Simulation summary

[PBEsol on HSE06 geometries] w-aluminum nitride, lithium–gallium defect pair (LiAl–GaAl), charge 0, spin 1, about Cs symmetry, nucleus: N with 2 Al at 1.89 Å, 1 Ga at 1.93 Å and 1 Li at 2.27 Å, 3.46 Å from the atom with the most spin: a_iso(¹⁴N) = 7.06 MHz, axial part b of the ¹⁴N hyperfine interaction (A∥ = a_iso + 2b) = 12.2 MHz, ¹⁴N quadrupole coupling constant e²qQ/h = 3.28 MHz, spin density integrated over the atom's Voronoi cell = 0.542 electrons
[hybrid DFT (HSE06)] h-BN [P63/mmc], Al on B's site next to B on N's site, at the measured lattice, charge -1, spin 1/2, about Cs symmetry, nucleus: N with 3 B at 1.43 to 1.47 Å, 2.51 Å from the atom with the most spin, mean of 2 alike: a_iso(¹⁴N) = 10.4 MHz, axial part b of the ¹⁴N hyperfine interaction (A∥ = a_iso + 2b) = 1.87 MHz, ¹⁴N quadrupole coupling constant e²qQ/h = 0.52 MHz, η_EFG = 0.84, spin density integrated over the atom's Voronoi cell = 0.035 electrons, site-projected net spin of s character (PAW sphere) = 0.004 electrons
[PBEsol on HSE06 geometries] hexagonal gallium nitride, iron–fluorine defect pair (FeGa–FN), charge +1, spin 2, about Cs symmetry, nucleus: N with 3 Ga at 1.91 to 1.94 Å and 1 Fe at 1.95 Å, 1.95 Å from the atom with the most spin: a_iso(¹⁴N) = 1.80 MHz, axial part b of the ¹⁴N hyperfine interaction (A∥ = a_iso + 2b) = 0.65 MHz, ¹⁴N quadrupole coupling constant e²qQ/h = -1.03 MHz, spin density integrated over the atom's Voronoi cell = 0.139 electrons